First-principles data

formula; method; remark; result
amorphous Zr0.7Al0.3O1.85 on GaN; r2SCAN with hybrid band edges; "a learned potential made the glass; this method failed a lab check: barrier for electrons"; conduction band offset (insulator relative to the semiconductor) 1.495 eV
hexagonal Pr(0001)/L12-ordered CuAu3(111) interface; r2SCAN+rVV10; -; "interface separation energy 2.95 J m-2; closest atomic contact across the interface 2.79 Å; contact potential difference -1.78 eV"
In2Se3-oct/GeS heterobilayer; r2SCAN+rVV10; unreliable, as it has next to no gap; "interface binding energy 16.06 meV/Å^2; d_int 3.241 Å; interfacial dipole shift 0.246 eV"
bilayer of RhBr3; r2SCAN+rVV10; -; "separation work 0.229 J m-2; interlayer sliding stiffness 11.0 GPa/nm; interlayer gap between outermost atomic planes 3.215 Å"
tetragonal CuAl2(211)/monoclinic LaTaO4(011) interface; r2SCAN+rVV10 with HSE06 band edges; this method failed a lab check: a barrier's change between two metals on one substrate; "Schottky barrier Φn 0.51 eV; Schottky barrier Φp 4.49 eV"
tetragonal PdHg(101)/2H delafossite AgAlO2(11-20) interface; r2SCAN+rVV10; this method failed a lab check: work of separation; interface separation energy 1.01 J m-2
stannite-type Ag2ZnSnS4(110)/rhombohedral Ba3Nb2O8(01-12) interface; r2SCAN+rVV10; -; "interface separation energy 0.50 J m-2; closest atomic contact across the interface 2.18 Å; interface dipole (ID) 0.78 eV"
ErAu on β-Ga2O3(001); r2SCAN with HSE06 band edges; "this method failed its lab check; 4f levels left out"; "Schottky barrier Φn -0.13 eV; Schottky barrier Φp 4.32 eV"